r2SCAN molecular dynamics gives one impact of a neutral 6.8 eV Xe atom on clean Pt(111) surface (projectile launched 30° from the normal, aimed to miss one top-layer platinum atom by 1.76 Å and another by 1.02 Å, 0 K substrate, taken when the projectile feels the strongest force) (remark: one trajectory, not a mean) a force acting on the projectile of 9.2 eV/Å, a d(projectile–nearest Pt) of 2.23 angstrom, a projectile depth coordinate measured from the host's highest atom (positive into the solid) of -1.92 angstrom and a kinetic energy of the projectile of 3.85 eV.